Calculated properties

[r²SCAN+rVV10] unsupported ultrathin film of alpha-phase Al₂O₃ (corundum, R3̄c) consisting of 8 cation layers parallel to (0001), indexed on a 4.8 × 4.8 × 13.0 Å cell, with 1 NH3 taken up on each face per 20 Å² cell (remark: not checked against measurements): surface stress component parallel to the 4.75 Å lattice vector (positive = tensile) = -3.89 N/m, transverse surface stress (90° to the 4.75 Å cell axis, tensile > 0) = -3.12 N/m, unsigned shear surface stress along the cell's 4.75 Å side = 0.18 N/m
[r²SCAN+rVV10] a free-standing (101) film of 6 cation layers cut from rutile (P42/mnm) SnO2, with 1 HCl taken up on each face per 27 Å² cell (remark: not checked against measurements): surface stress component parallel to the 4.75 Å lattice vector (positive = tensile) = -0.14 N/m, transverse surface stress (90° to the 4.75 Å cell axis, tensile > 0) = 0.98 N/m, unsigned shear surface stress along the cell's 4.75 Å side = 1.30 N/m